According to MACE-MPA-0+D3(BJ) (machine-learned potential), K3Cl2Br (P-6m2) (P-6m2 order with 25% unlike pairs) has a total energy with respect to the P-6m2 configuration with 38% unlike-atom pairs of -0.440 meV per atom.